thallium fluoroberyllate (Tl2BeF4) in P3 by vdW-DF-cx → mass density 6.56 g/cc, energy relative to competing phases 44 meV atom⁻¹
Tl2PtS2 in Cmc21 by r2SCAN+rVV10 → calculated Eg (direct) 0.52 eV
Re2NdSi2 in Imma by r²SCAN → heat of formation -0.6 eV per atom
lanthanum oxyselenide (La2O2Se) in P-3m1 by r2SCAN, averaged at 300 K → direction-averaged hole mass 1.14 mₑ
cubic double perovskite BiBa2SbO6 by HSE → calculated band gap Eg 2.8 eV
Ga4SnS4 in Pa-3 by r2SCAN+rVV10 (remark: without LO-TO splitting) → ω_max(Γ) 366 cm^-1
BiPoBr in P-3m1 by r2SCAN+rVV10 → net spin moment 0.0 μ_B/atom
Li4BH4Cl3 in P31c by GGA-PBEsol → heat of formation -1.1 eV per atom
L10 PdNi by r²SCAN → heat of formation 0.0 eV per atom
Tc2Ti4C5 in P-3m1 by r²SCAN → e-ph-limited resistivity at 300 K, minimised over current direction 60.21 uOhm cm, ρ_max/ρ_min over crystal directions 1.46, phonon-limited resistivity at 77 K from the Ziman formula (r2SCAN) 8.31 uOhm cm, r2SCAN phonon-limited TCR at 300 K 0.395 % per K, Drude momentum relaxation time at T = 300 K calculated with r²SCAN 7.8 fs, r2SCAN plasma frequency 3.06 eV
CaIn in Pm-3m by r²SCAN → energy width of the hyperbolic regime 0.00 eV, redness (a*) 10, b* color value (+ yellow, − blue) 2, smallest principal plasma frequency ħω_p 6.38 eV, solar absorptance of a flat surface 33 %, plasmonic quality factor −ε1/ε2 at 633 nm 1.00
Mg2Ru2SiB in F222 by r²SCAN → heat of formation -0.3 eV per atom
CoCuBe2 in Fm-3m by r²SCAN → site magnetic moment (max.) 1.15 Bohr magnetons, magnetic polarization J 0.00 T, absolute DOS spin polarization at EF 0.0 %, FM stabilisation energy against the most favourable competing order -85 meV per magnetic atom
delafossite copper indium oxide, temperature: 300 by Boltzmann equation in r2SCAN → average lattice thermal conductivity at 300 K (r2SCAN) 29.8 W/mK
CdHgMg in I4mm, wavelength: 300, thickness: 10 by PBEsol, from the optical spectrum → plasma frequency of the conduction electrons 6.87 eV
PbBI5 in I-4 by r2SCAN+rVV10 → mass density 5.26 g/cc, energy relative to competing phases 96 meV atom⁻¹, E_coh 2.64 eV per atom